Computed values

With PBEsol ΔSCF on HSE06 geometries, we obtain for a Si atom (bonded to 3 O at 1.61 to 1.62 Å and 1 S at 2.10 Å; bonded to the added S; 1.7 Å into the amorphous SiO2 from the interface) at an N dangling bond (backed by two Si) with S in place of the N (charge 0; 2.1 Å into the amorphous SiO2 from the interface) in a stack of nitrided SiO2 on Si(001) (remark: atoms' shifts narrowly missed their lab check; one small model of the interface; the frozen core made Si's shifts 12% too large in test molecules; includes this model's interface dipole) a Si 2p core-level binding-energy shift ΔE_B from the average peak position inside the pristine silicon of 3.15 eV, a silicon 2p chemical shift excluding final-state screening, referred to the average photoemission line inside the Si without the defect of 1.57 eV and a Si 2p BE shift due to core-hole screening, relative to the mean line inside the Si in the absence of the defect of 1.58 eV.